Calculated properties

At the rVV10 level, triclinic C₉H₅F₃MoO₃ in P1, No. 1 (4 GPa) shows a minimum optical phonon frequency ω_min at the Γ point (imaginary modes negative) of 60.99 cm⁻¹.
At the r²SCAN level, rhombohedral BaNiCl₆ in R3̄m, No. 166 shows a V/N of 24.4 Å³/atom.
At the CHGNet 0.3.0+D3(BJ) (machine-learned potential) level, GePBr in P63mc (at 3 GPa) (remark: without LO-TO splitting) shows a highest phonon wavenumber at q = 0 (without LO–TO splitting) of 295 cm⁻¹.
At the AM05 level, L12 Fe₃Pt in Pm3̄m, No. 221 shows a magnetic moment per atom of 2.06 μB/atom. Experimentally, it has a saturation moment per atom of 2.2 μB (Cu3Au (L1_2) type, ordered, extrapolated to 0 K, magnetization).
At the HSE level, tetragonal AuAlTi₂O₆ in P4/mmm, No. 123 (9 GPa) shows a V/N of 10.4 Å³/atom.
According to HSE03, rhombohedral Co₄Sb₄SeS₃ in R3, No. 146 has a calculated smallest valence-to-conduction band gap at the same k-point of 1.340 eV.
According to SevenNet-0 (machine-learned potential), Ca8Te3SeH8 in C2/m has a formation enthalpy of -1.06 eV/atom.
At the vdW-DF-C09 level, tetragonal Ba₂HfTaO₆ in P4/mmm, No. 123 shows a formation enthalpy of -3.50 eV/atom.
According to GGA-PBEsol, monoclinic Bi₃AsS₃ in P2₁/m, No. 11 has a formation enthalpy of -0.25 eV/atom.
At the PBEsol+SOC level, CsVAs2O7 in C2 (+4.5% biaxial strain in the (010) plane) shows a magnetic moment per atom of 0.18 μB/atom.
According to GGA-PBEsol, tetragonal Sc₄TiCd₅ in P4/mmm, No. 123 ((110) biaxial strain, ε = +1%) has a V/N of 20.8 Å³/atom.
At the r²SCAN level, monoclinic SnGeSi₄C₄ in Cm, No. 8 (3 GPa) shows a calculated bandgap of 0.00 eV.
According to r²SCAN, monoclinic Fe₂CoPt₃ in P2/m, No. 10 has a near-Fermi-level density of states (DOS, window half-width ≈ 0.2 eV) of 0.605 states/eV per atom, a spin polarization near E_F of -57.30 % and a maximum local spin moment of 3.336 μ_B.
At the GGA-PBEsol level, NaNbWO6 in P-421m (-0.5% biaxial strain in the (001) plane) shows a V/N of 12.3 Å³/atom.
According to GGA-PBEsol, 15R-ZnS in R3m has a hole conductivity effective mass (directional harmonic mean) of 0.434 mₑ. As measured, ZnS (phase not stated) has a hole mass of 0.57 m_e (average weighted mass).
At the DFT-LDA level, MnTiCl6 in R-3 (+2.25% shear strain between [11-20] and [0001]) shows a maximum local spin moment of 4.219 μ_B, a strain-induced change in total energy of 1.081 meV atom⁻¹ and a shear stress of 0.762 GPa.
At the HSE level, orthorhombic Y₆Rh₂Al₅GaGe₄ in Amm2, No. 38 shows a near-Fermi-level density of states (DOS, window half-width ≈ 0.4 eV) of 0.224 states/eV per atom.
At the HSE level, orthorhombic CaGeTe₂ in Imma, No. 74 shows an energy relative to the R3̄m ordering of -6.947 meV atom⁻¹.
According to rVV10, orthorhombic TaW₃S₄Se₄ in Imm2, No. 44 has a B_0 of 54 GPa.
According to GGA-PBEsol, tetragonal HfZrAg in I4mm, No. 107 has an elastic constant C13 of 104.8 GPa, an elastic constant C33 of 152.1 GPa, an elastic constant C44 of 74.14 GPa, a Poisson's ratio (Hill) of 0.317, an isotropic aggregate V_P of 4.231 km/s and a S-wave velocity of the polycrystalline material of 2.189 km/s.
At the DD-r²SCANH level, orthorhombic Cl₃F in Cmc2₁, No. 36 shows a calculated smallest valence-to-conduction band gap at the same k-point of 6.713 eV.
According to GGA-PBEsol, RbCdCO3H in P-6m2 has a formation enthalpy of -1.20 eV/atom.
At the MACE-MPA-0 (machine-learned potential) level, orthorhombic Ta₃NbW₂Ag₂ in Pmm2, No. 25 (remark: doubtful: it relaxed to a cell whose proportions differ from the given one's by over 8%) shows a V/N of 18.0 Å³/atom.
According to HSE06+D3, orthorhombic silicon disulfide has a calculated smallest valence-to-conduction band gap at the same k-point of 4.503 eV and a median photon energy of the optical transitions of 8.827 eV.